First-principles data

C14 Laves phase BaMg2 by vdW-DF3-opt2 -> electronic DOS in a window of about ±0.4 eV centered on the Fermi energy 0.856 states/eV per atom
TiNb2Sn intermetallic (P42/mmc, tetragonal) by DFT (r2SCAN) (remark: doubtful: the average over energy may be far from the value at the Fermi level itself, and can even change the other way) -> electronic DOS in a window of about ±0.4 eV centered on the Fermi energy 1.174 states/eV per atom
Nb3Ir (Pm-3n) by DFT (r2SCAN) (remark: doubtful: the average over energy may be far from the value at the Fermi level itself, and can even change the other way) -> electronic DOS in a window of about ±0.4 eV centered on the Fermi energy 0.680 states/eV per atom
Ta3GaC2 (P63/mmc), neutral Ga vacancy, 48-atom cell by HISS -> electronic DOS in a window of about ±0.4 eV centered on the Fermi energy 0.244 states/eV per atom
Ca2Ag3AlSn4 intermetallic (C222, orthorhombic) by DFT (r2SCAN) -> electronic DOS in a window of about ±0.4 eV centered on the Fermi energy 0.208 states/eV per atom
HfZr4Al intermetallic (Amm2, orthorhombic) by DFT (PBEsol) -> electronic DOS in a window of about ±0.4 eV centered on the Fermi energy 0.939 states/eV per atom, E_mix (ref. Hf5Al and Zr5Al, both P-62m) 0.371 meV per atom
Ga1 In3 P2 Sb2 (R3m, rhombohedral), germanium at the gallium position (Ge_Ga), sublattice concentration 1/4 by DFT-LDA -> electronic DOS in a window of about ±0.4 eV centered on the Fermi energy 0.130 states/eV per atom
As (Imma) by revTPSS -> electronic DOS in a window of about ±0.4 eV centered on the Fermi energy 0.111 states/eV per atom
CaPd6In6 intermetallic (Immm, orthorhombic) by DFT (PBEsol) -> electronic DOS in a window of about ±0.4 eV centered on the Fermi energy 0.493 states/eV per atom, VRH shear modulus G 41.41 GPa, polycrystalline Young's modulus (Hill) 111.0 GPa, Poisson's ratio (Hill) 0.340
iron cobalt germanide (FeCo2Ge) (Fm-3m, cubic) by WC -> electronic DOS in a window of about ±0.4 eV centered on the Fermi energy 1.153 states/eV per atom, spin polarization near EF -68.37 %, largest atomic spin magnetic moment 2.718 μ_B, MAE (positive for easy axis) 0.000 meV per atom, E_MCA/V (easy axis positive) 0.000 MJ/m³, M_orb for the most magnetic atomic species 0.087 μ_B
MgLaCu2Al intermetallic (I-4m2, tetragonal), zirconium at the lanthanum position (Zr_La), sublattice concentration 1/5 by r2SCAN+rVV10 -> electronic DOS in a window of about ±0.4 eV centered on the Fermi energy 0.688 states/eV per atom
yttrium zinc silicide (Y2ZnSi) (C2/m, monoclinic) by WC -> electronic DOS in a window of about ±0.4 eV centered on the Fermi energy 0.542 states/eV per atom
RuGa2Al6 intermetallic (P31m, trigonal), neutral gallium antisite on the aluminum site (Ga_Al) (13-fold site), 27 atoms/cell by DFT (PBEsol) -> electronic DOS in a window of about ±0.4 eV centered on the Fermi energy 0.287 states/eV per atom
Mn4Pd3Ni intermetallic (Fmmm, orthorhombic) by DFT (PBEsol) -> electronic DOS in a window of about ±0.4 eV centered on the Fermi energy 0.597 states/eV per atom, spin polarization near EF -40.29 %, largest atomic spin magnetic moment 3.805 μ_B
LaY3Ga4 intermetallic (P4/mmm, tetragonal), lead at the gallium position (Pb_Ga), sublattice concentration 1/16 by DFT (r2SCAN) -> electronic DOS in a window of about ±0.4 eV centered on the Fermi energy 0.474 states/eV per atom
Nb2Ru3In intermetallic (P4/mmm, tetragonal), neutral niobium antisite on the indium site (Nb_In), 24 atoms/cell by DFT (r2SCAN) -> electronic DOS in a window of about ±0.4 eV centered on the Fermi energy 1.005 states/eV per atom